Computed values

- reaction Ir(acac)(CO)2(g) + 3/2 N2H4(g) → Ir(s) + 3 HCN(g) + 4 CO(g) + 5 H2(g), acac: acetylacetonate: CCSD(T) with measured sublimation enthalpies reaction enthalpy at 298 K 4.96 eV